First-principles data

Formula	Symmetry	System	Method	Result
AlB2P2As	Imm2	-	DFT-PBEsol	distance from P to its farthest first-shell neighbor 2.036 Å
PdZnP4	Pc	-1% uniaxial strain along [001]	DFT-PBEsol	distance from P to its farthest first-shell neighbor 2.428 Å; mean transverse strain ε_trans 0.260 %
LaAsP2	C2/m	+1.5% biaxial strain in the (010) plane	DFT-PBEsol	distance from P to its farthest first-shell neighbor 2.420 Å; εzz (z normal to the (010) plane) -1.234 %
Al2In5PAs6	Imm2	-	DFT-PBEsol	distance from P to its farthest first-shell neighbor 2.557 Å
indium gallium aluminum phosphide In4GaAlP6	Pm	-1.5% axial strain in the [100] direction	DFT-PBE	distance from P to its farthest first-shell neighbor 2.581 Å; mean transverse strain ε_trans 0.392 %
GaPO4	C2221	-1.6% uniaxial strain along [010]	DFT-PBEsol	distance from P to its farthest first-shell neighbor 1.543 Å; mean transverse strain ε_trans 0.348 %
NiFeP2Br2	Pm	-2.4% isotropic strain within the (001) plane	DFT-PBEsol	distance from P to its farthest first-shell neighbor 2.219 Å; εzz (z normal to the (001) plane) 1.471 %
AlB5N4P2	Cm	2 GPa	rev-vdW-DF2	distance from P to its farthest first-shell neighbor 1.876 Å; relative volume change -7.019 %
Ga3AlP3As	Amm2	+2.4% uniaxial strain along [100]	DFT-PBE	distance from P to its farthest first-shell neighbor 2.430 Å; mean transverse strain ε_trans -0.530 %
AlGaPAs	Pmm2	-2.4% axial strain in the [010] direction	DFT-PBEsol	distance from P to its farthest first-shell neighbor 2.377 Å; mean transverse strain ε_trans 0.587 %
magnesium copper phosphide MgCuP	Pnma	-1% isotropic strain within the (100) plane	DFT-PBEsol	distance from P to its farthest first-shell neighbor 2.728 Å; εzz (z normal to the (100) plane) 0.612 %
Zr2Cd2P3Cl3	C2/m	+1% axial strain in the [001] direction	PBE+D3(BJ)	distance from P to its farthest first-shell neighbor 2.696 Å; mean transverse strain ε_trans -0.438 %